Calculated properties

## Mo(110) (clean surface), tetrakis(dimethylamido)hafnium adsorbed on a full inhibitor layer of butanethiol (bound by BuSH → C4H9S* + ½ H2; 5.9 per nm²), less one molecule per cell,, 1.54 nm² surface unit cell, gas-phase pressure of 10 Pa
transition-state theory on rev-vdW-DF2//r2SCAN+rVV10 results
remark: not checked against measurements; with estimated vibrations
base-10 logarithm of the equilibrium fractional coverage of the intact adsorbate at 250 °C, without reactions: -11.2

## γ-InSe in R3m, interstitial Si
HSE results
minimum Si–Se interatomic distance in charge state +2: 2.73 Å
minimum Si–Se interatomic distance in charge state 0: 2.38 Å

## cubic Y2O3 in Ia-3, N on O's site, charge -1, C1 symmetry, local vibrational mode: the only one
r²SCAN results
remark: its lab check passed, but had no case like this
wave number within the harmonic approximation: 657 1/cm
harmonic vibrational frequency with the defect's ¹⁴N replaced by ¹⁵N: 642 1/cm

## ferroelectric orthorhombic HfO₂, cerium substitutional on hafnium (Ce_{Hf})
r2SCAN with HSE06 band edges results
remark: less sure for a partly filled d or f shell; the carriers may be the host's own; a charge may not be stable; the host's gap may be too narrow; not checked against measurements
ε(-1/-2) − E_v: 5.70 eV
E_c − ε(-1/-2): 0.38 eV

## OH-terminated amorphous SiO₂ (4.1 OH nm⁻²), band of the Si-O stretch of OH bonded to Si (mixed with the bend of OH bonded to Si; motion of the slab's own bonds; the higher in wavenumber of 2 such; one mode per cell) at the reacting site after the step O-H* + HfCl4 → O-HfCl3* + HCl, cell area 1.5 nm²
GGA-PBEsol results
remark: one small patch, and a learned potential made the glass; the product may have lower forms
avg. bond length (stretching bonds): 1.599 Å

## the reaction Rh(CH2CHCH2)3* → Rh(CH2CHCH2)2(CH2CHCH)* + H* on Al/Rh-terminated RhAl(110)
RPBE//rev-vdW-DF2 results
remark: the barrier may be too low, as DFT didn't follow the whole path
apparent activation energy relative to the gas-phase reactant: 1.12 eV

## the gas-phase silylation TiCpCl3 + Si2H6 → Ti(SiH3)CpCl2 + SiH3Cl
ωB97X-D3(BJ) results
length of the reacting Ti–Cl bond in the first reactant: 2.21 Å
Ti-Cl Mayer BO (reacting bond, reactant 1): 1.14
Hirshfeld atomic charge on titanium in reactant 1: 0.35 e
length of the reacting Si–Si bond in the second reactant: 2.33 Å
Mayer bond order of the reacting Si–Si bond in the second reactant: 0.95
Si Hirshfeld charge (reaction site, second reactant): 0.2 e

## ZnGaInO₄ in No. 10, hydrogen–lithium complex (Hᵢ–Li_{Zn}), ordered cations, ground-state configuration in each charge state
DD-r2SCAN results
remark: the supercell may bias an open shell's anisotropy; not checked against measurements
lowest diagonal component of the elastic dipole tensor in its principal axes, for charge state +1 and a Fermi level at the valence band edge (positive if it swells the crystal): -0.4 eV
elastic dipole P_mid (intermediate eigenvalue, positive for outward expansion of the crystal), charge +1, E_F = VBM: 1.8 eV
largest eigenvalue of the defect force-dipole tensor at charge +1, with the Fermi level at the valence band edge (positive when the defect expands the lattice): 7.6 eV

## gas-phase reaction Al(dmap)Cl2 → Al(CH3)Cl2 + CH3N(CH3)CH2CHO, dmap: 1-dimethylamino-2-propoxide
rev-vdW-DF2//PBE0-D3(BJ) results
remark: not checked against measurements
enthalpy change for the reaction at 298 K: 278.4 kJ mol⁻¹

## gas-phase dissociative electron attachment e⁻ + Mo(allyl)(CO) → Mo(CO) + allyl⁻
B2GP-PLYP-D3(BJ)//ωB97X-D3(BJ) results
remark: not checked against measurements; a ground state's spin is unsure; spin-contaminated
thermochemical onset at 0 K: 2.89 eV

## the gas-phase ion-pair formation e⁻ + Rh(allyl)(CO) → Rh(CO)⁻ + allyl⁺ + e⁻
ωB97M-V//ωB97X-D3(BJ) results
remark: not checked against measurements
thermochemical onset at 0 K: 9.87 eV

## breaking of the Ge-H bond by aqueous HF₂⁻ in germanium modeled as the cluster GeH(GeH₃)₂-H, no further explicit waters, etchant at 1 mol/L, direct path with no adduct
ωB97M-V/SMD//B3LYP-D4 results
remark: this method missed its lab check; with so few waters the separated reactants lie too high, so the etchant seems too reactive
electronic energy of the reactant complex relative to the isolated reactants: -6.1 kJ mol⁻¹
electronic energy of the transition state relative to the separated reactants (Ge-F forms, Ge-H breaks and H transfer): 93.4 kJ/mol
relative electronic energy of the product complex (separated reactants set to zero): -2.8 kJ mol⁻¹

## wurtzite-structure Al₀.₇₅Sc₀.₂₅N with 8.33% of its cation sites occupied by Y, (0001) film, +2% epitaxial strain, one Al₃₂Sc₁₂Y₄N₄₈ SQS supercell
DFT-LDA results
remark: the same calculation in HSE06 missed its lab check
calculated band-gap energy (counting any defect levels): 2.73 eV

## Co(0001) (clean surface), TiCl4 adsorbed, 0.84 nm² surface unit cell, gas-phase pressure of 10 Pa
transition-state theory on r2SCAN+rVV10 results
base-10 logarithm of the equilibrium fractional coverage of the intact adsorbate at 250 °C, without reactions: 0.0

## CH3C(CH3)C(CH3)CH3 adsorbed on Ru(10-15)
r2SCAN+rVV10//rev-vdW-DF2 results
remark: the same calculation in rev-vdW-DF2 missed its lab check
surface binding energy of the adsorbate, E_b (negative if bound): -2.31 eV
formation energy (reference species: CH₄(g), H₂(g)): 2.74 eV

## β-Si₃N₄(0001) surface with 6.0 NH₂ groups and 6.0 NH groups per nm², etch step (*N)ZrF3 + HF(g) → *NH + ZrF4(g) (HF breaking the last Zr-N back bond; once the site has reacted with 2 HF; Zr in place of the reacting Si atom; the site also has a dative bond to *NH2), 1.50 nm² surface cell
RPBE//r2SCAN+rVV10 results
remark: r2SCAN+rVV10 missed its lab check on barriers
transition-state energy relative to the separated reactants: 0.56 eV
activation energy of the reverse reaction starting from the adsorbed products: 1.61 eV
ΔE_overall (maximum of later-state minus earlier-state energy, incl. desorption): 0.91 eV

## GaAs(110), with one OH on each top Ga and one H on each top As
HSE06//r2SCAN+rVV10 results
remark: the surface is metastable, as it has a lower form; a thin slab's edges, which may be those of its other face
E_VBM − E_vac: -5.44 eV
conduction-band minimum (CBM) referenced to vacuum: -3.32 eV

## bare Cu(111), reaction HfCp(NMe2)3 → Hf(C5H5)(NMe2)2* + NMe2* (HfCp(NMe2)3 = (cyclopentadienyl)tris(dimethylamido)hafnium) at a full inhibitor layer of methanethiol (bound by MeSH → CH3S* + ½ H2; 6.1 per nm²), less one molecule per cell,, 1.48 nm² cell, gas at 10 Pa
transition-state theory on r2SCAN+rVV10 results
remark: not checked against measurements; an unconfirmed saddle; the inhibitors move aside, over an unknown barrier; the product can fall back, so it assumes a further step that takes 1 s; with estimated vibrations
log10(net TOF / s⁻¹) at 150 °C, without competing reactions: -22.2
log10(net TOF / s⁻¹) at 250 °C, without competing reactions: -21.2
log10(net TOF / s⁻¹) at 350 °C, without competing reactions: -20.6

## gaseous [VBr4]2
PBE0-D3(BJ) results
remark: a ground state's spin is unsure
μ: 0.01 D
HOMO energy level: -7.65 eV
calculated HOMO-LUMO energy gap: 2.95 eV
ZPVE: 22.1 kJ mol⁻¹
S⦵(298 K): 631 J/(mol K)
harmonic ν̃ of the most intense IR band: 382 1/cm

## clean strained Si(001)-(2×1), ε_∥ = +3.0%, reaction SiH3CH3(g) → SiH2CH3* + H* (dissociative adsorption) at the two atoms of one dimer (bare Si and bare Si), 2.51 nm² surface cell
RPBE//r2SCAN+rVV10 results
remark: r2SCAN+rVV10 missed its lab check on barriers
activation energy from the adsorbed state: 0.13 eV
transition-state energy relative to the separated reactants: 0.17 eV
activation energy of the reverse reaction: 1.91 eV
overall reaction barrier, maximum energy rise from any state to a subsequent state: 0.17 eV

## Y-substituted Pbca ZrO₂ (antipolar orthorhombic), Y/(all cations) = 18.8%, compensating O vacancy site fraction = 4.69%, fully relaxed Zr₂₆Y₆O₆₁ supercell, one special quasi-random structure
GGA-PBEsol results
remark: not checked against measurements; the polar phase is strongly distorted; a more distorted form of the stress-free polar phase is lower; the antipolar phase is strongly distorted; a more distorted form of the stress-free antipolar phase is lower
energy difference from the polar Pca2_1 phase, E − E(Pca2_1): -8.0 meV per formula unit

## polar orthorhombic (Pca21) ZrO2 with Lu on 12.5% of the cation sites and compensating vacancies on 3.12% of the O sites, stress-free, one quasi-random Zr28Lu4O62 cell, single domain, axis 1 the long one and 3 along the polarization as counted from fluorite
GGA-PBEsol results
remark: not checked against measurements; uncertain, as one strain is very soft
piezoelectric charge coefficient (d31): 3.0 pm/V
piezoelectric charge coefficient (d32): -4.1 pm/V
piezoelectric charge coefficient (d15): 0.4 pm/V
piezoelectric charge coefficient (d24): 20.2 pm/V

## conversion of [MoO₂(OH)₂(H₂O)] to [MoO₂(C₂H₅O₂)(OH)(H₂O)] in water with uptake of C₂H₆O₂ and release of H₂O, ligand, in any protonation state: ethylene glycol
ωB97M-V/SMD//B3LYP-D4 with 12 explicit outer waters plus a DLPNO-CCSD(T) correction found without them results
remark: not checked against measurements, and ωB97M-V/SMD's mean absolute error on binding constants is 1.8 log units
logarithmic equilibrium constant log K at 25 °C: 7.1

## wurtzite-structure Ga₀.₇₅Sc₀.₂₅N with 12.5% of its cation sites occupied by Lu, fully relaxed Ga₃₀Sc₁₂Lu₆N₄₈ supercell, one special quasi-random structure
r2SCAN+rVV10 results
average Born effective charge of N perpendicular to the c axis: -2.82 e
mean c-axis Born effective charge of N: -3.01 e

## reaction SiBrCH3* → SiCH3* + Br* on C54-TiSi2(111)
non-spin-polarized r2SCAN+rVV10//rev-vdW-DF2 in VASP results
remark: the same calculation in rev-vdW-DF2 missed its lab check; these minima needn't be the lowest
forward E_b with the local minimum just ahead of the TS on the path as initial state: 0.416 eV
activation energy for the back reaction from the local minimum just after the saddle point: 0.029 eV

## rutile MgF₂, chlorine interstitial (Clᵢ)
DD-RSH-CAM results
remark: a lower state may be missing; the guest may have taken a host atom's site; the carriers may be the host's own; a charge may not be stable; the host's gap may be too wide; this method missed its lab check
ε(+3/+2) − E_v: 3.66 eV
E_c − ε(+3/+2): 10.55 eV
ε(+2/+1) − E_v: 3.97 eV
E_c − ε(+2/+1): 10.24 eV

## antipolar orthorhombic (Pbca) ZrO2, clamped to the polar phase's (111) plane at +1% biaxial strain, in its own lowest orientation
r2SCAN+rVV10 results
remark: not checked against measurements
energy relative to the polar orthorhombic Pca2_1 film: -8.4 meV per formula unit

## the reaction star-C4* → CCC* + C* on Si-terminated TaSi2(10-12), star-C4: three bare carbon atoms around a fourth
harmonic transition-state theory on RPBE//rev-vdW-DF2 results
remark: the surface itself rearranges; a lower minimum than the products' lies just after the saddle
log10(k_rev/s⁻¹) at 300 °C, per site at unit coverages: 7.5

## H-saturated 4H-SiC(0001) with single-bilayer steps, reaction SiH4(g) + H* → SiH3* + H2(g) (exchange with a surface group; the molecule's Si atom gives one of its own H atoms to the leaving group, and takes the surface's) at a surface C atom at a step's edge, 2.62 nm² surface cell
r2SCAN+rVV10 results
ZPE shift of the initial-state adsorption energy (before reaction): 0.03 eV
ZPE correction to the reaction energy, separated reactants → separated products: -0.13 eV

## dissociative attachment process e + TaOI → I⁻ + TaO in the gas phase
ωB97M-V//ωB97X-D3(BJ) results
remark: not checked against measurements; a ground state's spin is unsure
thermochemical onset at 0 K: -0.19 eV

## O-vacancy defect near the interface of an amorphous Al₂O₃ film on amorphous InGa₃Zn₂O₈, 5.2 Å deep in the a-Al₂O₃ layer measured from interface 1, bonded to 4 Al
HISS results
remark: one site in one model; shallow levels aren't counted; a lower structure may be missing
stable charge state across the a-InGa₃Zn₂O₈ band gap: 2 e

## 8-cation-layer α-Al₂O₃(0001) slab (corundum, R3̄c) in vacuum, Miller indices referred to a 4.8 × 4.8 × 13.0 Å cell, 3 H₂O adsorbed per 20 Å² surface cell on each side
one-shot HSE06 on r2SCAN+rVV10 orbitals and geometries results
remark: this method missed its lab check; sensitive to the arrangement of H; the k-mesh can miss a band edge
bulk-referenced ionization potential (average of the two surfaces): 6.51 eV